Computed values

[HISS] Cu₂GeS₂Se [Imm2], under biaxial strain of +0.5% in the (001) plane (remark: doubtful): computed smallest valence-to-conduction band gap at the same k-point = 1.218 eV
[LDA] Mg₃Zn₃GeO₈ [C2/m]: formation energy per atom = -2.2 eV per atom
[LDA] Ni₅Ag [P4/mmm]: N(E) within ~0.2 eV of EF = 1.571 states/eV per atom, spin polarization near the Fermi level = -74.76 %, largest local spin magnetic moment μ_spin = 0.637 μ_B
[GGA-PBEsol] Pb2SnZnS4 [Pm]: lowest zone-center optical phonon frequency (negative if imaginary) = 18.41 cm⁻¹, ε∞ (isotropic average) = 8.712, mean long-wavelength refractive index = 2.952
[HSEsol] InZnRhO₄ [Imma]: volume per atom = 11 Å3/atom
[HSE06] Cd₂Fe₃Si [R3̄m]: computed energy gap = 0.0 eV
[HISS] Ti₃Si [Pm3̄n]: N(E) within ~0.2 eV of EF = 1.173 states/eV per atom
[GLLB-SC] ordered Sc₀.₅Al₀.₅N [R3m], under an applied pressure of 8 GPa (remark: doubtful): harmonic average of the effective mass of holes over crystal directions = 1.940 m_0